RbTlClBr (P4/mmm), neutral Rb interstitial, 32-atom cell | vdW-DF | net spin moment of the cell 0.998 μB | largest spin moment on one atom 0.228 μB
tetragonal Ba₂YTaO₆, Ca on the Y site, 1/4 substitution | mTASK | net spin moment of the cell 1 μB | largest spin moment on one atom 0.066 μB
KCaBr₃ (R3̄, #148), neutral Br vacancy, 30 atoms per supercell | r2SCAN meta-GGA | net spin moment of the cell 1 μB | largest spin moment on one atom 0.052 μB
VPd3 (Pm-3m), Mg substituting for Pd, 1 in 24 | GGA-PBEsol (remark: doubtful) | net spin moment of the cell 11.1 μB